DFT results

trigonal NbTaTiC3 (P3m1, trigonal), P-on-C substitution (P_C) (next to 3 Ta and 3 Ti), with 8.33% phosphorus
functional: PBEsol
unit-cell parameter a: 3.156 Å
c-axis lattice parameter: 7.686 Å
⟨dNN⟩ (dopant site, 6-fold coordination): 2.368 Å
ΔV/V (per-atom volumes): 3.773 %